Simulation summary

1. amorphous Ga-Zn-O with Ga:Zn = 1:2, O atom (neighbours Ga at 1.85 Å (which has 4 O), Zn at 1.94 Å (4 O), Zn at 2.08 Å (4 O), Zn at 2.24 Å (4 O); 2.65 Å from the defect) at interstitial H (charge -1; as H on metal; nearest metals Zn at 1.6 Å, Zn at 1.7 Å, Zn at 2.9 Å, Ga at 3.0 Å and Zn at 3.2 Å): LAK on r2SCAN geometries (remark: such values missed their lab check; a learned potential made the glass; usually not the lowest form at this charge) quadrupole coupling C_Q of ¹⁷O -2.64 MHz, field-gradient asymmetry η 0.62
2. silicon dangling bond with two N neighbors and one O neighbor, near the interface between Si(001) and Si4O5N2, 4.1 Å into the amorphous Si4O5N2 from interface 1, total charge 0, reaction: Si-H + H2O → Si-OH + H2: HISS + transition-state theory with a kT/h prefactor (remark: one path at one site in one model; an end point may not be fully relaxed; not checked against measurements) log10 of the zero-point-corrected reverse rate per second (at 125 °C) -15.0, log10 of the zero-point-corrected reverse rate per second (at 400 °C) -3.3